Calculated properties

ordered HfSb0.5As0.5Bi in P4mm, #99 was studied in mBEEF, where its formation energy referenced to the P4/nmm phases of HfAsBi and HfSbBi equals 32.55 meV/atom.